MoReS2Te2 (Cm, No. 8) was studied in r²SCAN+D3(BJ), where its shortest center-to-vertex distance in the Mo coordination polyhedron equals 2.412 Å and its longest Mo bond length in the first coordination shell equals 2.747 Å.

Within r²SCAN, the Nb-Mo-Co compound NbMoCo (Cm, No. 8) is found to have a shortest center-to-vertex distance in the Mo coordination polyhedron of 2.443 Å and a longest Mo bond length in the first coordination shell of 3.095 Å.